Task: estimate the rev-vdW-DF2//r2SCAN+rVV10 result for bis(ethylcyclopentadienyl)ruthenium adsorbed on a full inhibitor layer of trimethoxy(propyl)silane (bound by Si(nPr)(OMe)3 → SiC6H15O3* + ½ H2; 1.4 per nm²), less one molecule per cell, on clean Co(0001) surface (lateral cell area: 1.47 nm²) (remark: not checked against measurements).
Answer: molecular adsorption energy (negative if bound) -1.05 eV

Task: estimate the transition-state theory on r2SCAN+rVV10 result for hydridodimethylaluminium adsorbed on a full inhibitor layer of (dimethylamino)trimethylsilane (bound by SiMe3(NMe2) + H* → SiC3H9* + C2H7N; 2.8 per nm²), less one molecule per cell, on a-SiO2 with an OH site density of 4.1 sites/nm² (in-plane cell area 1.45 nm², pressure of the gas 10 Pa) (remark: not checked against measurements; one patch of a glass that a learned potential made; the slab has a lower form; with estimated vibrations).
Answer: log10 of the equilibrium fractional coverage by the intact molecule, ignoring reactions (250 °C) -5.4